DFT-HSE06 run on Mn2TeO3Br2 in P2_1/m, no. 11 finished: calculated least direct gap = 3.87 eV, calculated band gap with spin-orbit coupling = 3.77 eV
r2SCAN+U run on Cu2AgSiF8 in P-1, no. 2 finished: other spins edge below the valence band top = 1.25 eV, other spins edge above the conduction band bottom = 1.32 eV
DFT-r2SCAN run on Ni4Zr3 in R-3, no. 148 finished: unscreened plasma energy of free electrons = 2.63 eV, least unscreened plasma energy over polarisations = 2.34 eV, lowest plasmon = 15.64 eV, sunlight absorbed by an opaque piece = 42 %, daylight through a 10 nm film = 20 %, width of hyperbolic range = 0.00 eV
DFT-r2SCAN run on Ga2In in Imma, no. 74 finished: resistivity times mean free path along worst axis = 9.33 ×10⁻¹⁶ Ω m²
DFT-r2SCAN run on Hg2Dy in P6/mmm, no. 191 finished: plasma frequency = 5.51 eV, rms Fermi velocity = 7.35 ×10⁵ m/s, resistivity times mean free path = 12.6 ×10⁻¹⁶ Ω m², lowest plasma frequency = 4.77 eV, highest plasma frequency = 6.76 eV, resistivity times mean free path along best axis = 8.27 ×10⁻¹⁶ Ω m²
DFT-r2SCAN run on Zn4Pd15Sb in P4/mmm, no. 123 finished: permittivity at 633 nm (ε1) = -7.2, permittivity at 633 nm (ε2) = 22
r2SCAN+SOC run on MnRu3Al4 in I4/mmm finished: magnetic anisotropy constant = 0.32 MJ/m³, magnetic anisotropy energy = 0.21 meV per magnetic atom
DFT-r2SCAN run on CaLa2Al9 in R-3m finished: electrons per atom (filled shells, La 5d) = 2.5, band centre from the Fermi level (filled shells, La 5d) = -2.22 eV, electrons per atom (filled shells, La 4f) = 0.2, band centre from the Fermi level (filled shells, La 4f) = -1.40 eV, electrons per atom (filled shells, Al 3p) = 2.2, band centre from the Fermi level (filled shells, Al 3p) = -3.46 eV